First-principles data

revPBE+D3 predicts that hexagonal rhenium diboride (No. 194) has a formation enthalpy of -0.49 eV/atom. r2SCANh gives wurtzite BeO (P63mc) a computed direct band gap of 9.56 eV. When it is measured, the band gap is 10.5 eV.